Simulation summary

Calculations on a sheet of WS2 (+1% uniaxial strain along a shortest lattice vector, other dimensions held) with r2SCAN yield a nearest-neighbor distance averaged over all atoms of 2.408 Å, an out-of-plane distance between the outermost atoms of 3.107 Å, a smallest first-neighbour distance of tungsten of 2.408 Å and a first-shell W bond distance (max.) of 2.415 Å.